First-principles data

crystal & system & theory & remark & kt² [%] \\
\hline
wurtzite Al0.67Sc0.33N with Hf on 8.33% of the cation sites and C on 8.33% of the anion sites & stress-free, one quasi-random Al28Sc16Hf4C4N44 cell & PBEsol & the same calculation in r2SCAN+rVV10 missed its lab check & 30.9 \\
wurtzite-type ZnO with cobalt substituted on 25% of the cation sites & cell and ions relaxed to zero stress, single Zn36Co12O48 SQS cell & HSE06 & not checked against measurements; an electronic state is unsure & 6.6 \\